Computed values

* As4In6NP (C2), neutral antisite phosphorus on the arsenic sublattice (P_As) (site 2 of 4), 36-atom host supercell, chemical potentials taken from the elemental phases: GGA-PBEsol formation energy E_f -0.01 eV
* PtTiNb2S8 (P3m1), neutral Pt-on-S antisite (site 2 of 8), 36-atom cell, from the pure elements: rVV10 formation energy E_f 2.10 eV
* AgCd2GaSe4 (Cm), neutral selenium vacancy (V_Se) (next to 1 Ag and 3 Cd), 32-atom host supercell, chemical potentials taken from the elemental phases: r²SCAN formation energy E_f 2.04 eV
* La8Sb5Si (I-4), neutral lanthanum vacancy (V_La) (9-fold site), 28-atom host supercell, chemical potentials taken from the elemental phases: HSE (remark: doubtful: it includes the strain energy of another functional's geometry) formation energy E_f 1.77 eV
* Pb6SeTe5 (Pmmm), neutral Pb vacancy (site 1 of 4), 24-atom cell, from the pure elements: PET-MAD-S 1.6 (machine-learned potential) formation energy E_f 1.27 eV
* MoNb2Se8W (P3m1), neutral selenium vacancy (V_Se) (site 4 of 8), 36-atom host supercell, chemical potentials taken from the elemental phases: rev-vdW-DF2 (remark: doubtful: it includes the strain energy of another functional's geometry) formation energy E_f 3.48 eV
* Ca3Cu2Mg2P4 (P-3m1), neutral antisite copper on the phosphorus sublattice (Cu_P) (7-fold site), 33-atom host supercell, chemical potentials taken from the elemental phases: GGA-PBEsol formation energy E_f 3.83 eV
* ordered AlAs0.6Sb0.4 (R3m), neutral antisite aluminum on the antimony sublattice (Al_Sb) (site 2 of 2), 40-atom host supercell, chemical potentials taken from the elemental phases: HSE (remark: doubtful: it includes the strain energy of another functional's geometry) formation energy E_f 2.59 eV
* LuO8Ta2Y (C2), neutral oxygen vacancy (V_O) (site 4 of 4), 24-atom host supercell, chemical potentials taken from the elemental phases: MACE-MPA-0 (machine-learned potential) formation energy E_f 6.19 eV
* Zr5ZnSb3 (P63/mcm), neutral Zn-on-Zr antisite (8-fold site), 36-atom cell, from the pure elements: r²SCAN formation energy E_f 2.01 eV
* TiRu3Al2 (P4/mmm), neutral Al-on-Ru antisite (next to 8 Al), 24-atom cell, from the pure elements: SevenNet-0 (machine-learned potential) formation energy E_f 0.03 eV
* Pb3Se2Te (P-3m1), neutral Pb vacancy (next to 6 Se), 24-atom cell, from the pure elements: SCAN formation energy E_f 2.33 eV
* AlSiSrZn2 (I4mm), neutral aluminum vacancy (V_Al), 25-atom host supercell, chemical potentials taken from the elemental phases: DFT-LDA (remark: doubtful) formation energy E_f 1.65 eV
* Fe2MnNi5Pt2 (C2/m), neutral platinum vacancy (V_Pt), 30-atom host supercell, chemical potentials taken from the elemental phases: MACE-MPA-0 (machine-learned potential) formation energy E_f 1.75 eV
* LaMgRh4 (F-43m), neutral rhodium vacancy (V_Rh), 24-atom host supercell, chemical potentials taken from the elemental phases: SCAN+rVV10 (remark: doubtful: it includes the strain energy of another functional's geometry) formation energy E_f 1.44 eV
* HfSc2TiZr4 (P4/mmm), neutral interstitial oxygen atom (O_i), 32-atom host supercell, chemical potentials taken from the elemental phases: r²SCAN formation energy E_f -6.20 eV
* ClN3Pb (P2_1/m), neutral nitrogen vacancy (V_N) (site 1 of 3), 40-atom host supercell, chemical potentials taken from the elemental phases: GGA-PBEsol (remark: doubtful) formation energy E_f 0.38 eV
* ScSeCl, neutral Sc vacancy in a sheet, 36-atom cell, from the pure elements: DFT-LDA (remark: doubtful: it includes the strain energy of another functional's geometry) formation energy E_f 7.64 eV
* RbMnVBr6 (P312), neutral Br vacancy, 27-atom cell, from the pure elements: DFT-LDA (remark: doubtful: it includes the strain energy of another functional's geometry) formation energy E_f 2.49 eV
* AcCuTeO6 (P312), neutral O vacancy, 27-atom cell, from the pure elements: r2SCAN+D3(BJ)-ATM formation energy E_f 2.43 eV
* ordered BaSe0.25Te0.75 (Cmmm), neutral barium vacancy (V_Ba) (next to 2 Se and 4 Te), 32-atom host supercell, chemical potentials taken from the elemental phases: MACE-MPA-0 (machine-learned potential) formation energy E_f 4.23 eV
* AgBa2Sr (R3m), neutral strontium vacancy (V_Sr), 28-atom host supercell, chemical potentials taken from the elemental phases: MACE-MPA-0 (machine-learned potential) formation energy E_f 0.87 eV
* BaCo2Ga9 (P6/mmm), neutral Ga vacancy (10-fold site), 24-atom cell, from the pure elements: MACE-MPA-0 (machine-learned potential) formation energy E_f 0.91 eV
* NbO-type MoN, neutral nitrogen vacancy (V_N), 24-atom supercell, Mo-rich conditions: GGA-PBEsol formation energy E_f 1.77 eV